First-principles data

PBE gives CdPb2SeTe2 (P3m1) (remark: without LO-TO splitting) a highest phonon wavenumber at q = 0 (without LO–TO splitting) of 137 cm-1.